First-principles data

## monoclinic HfO$_{2}$ (space group P2$_{1}$/c, monoclinic), Ir interstitial (Ir$_{\mathrm{i}}$), total magnetization (μB): 0 for q = +3, 1 for q = +2
DD-r2SCAN results
remark: a lower electronic state was found; from an extrapolated curve; such barriers missed their lab check, and real ones can be far lower
classical barrier for electron capture at charge state +3 (configuration-coordinate diagram): 0.44 eV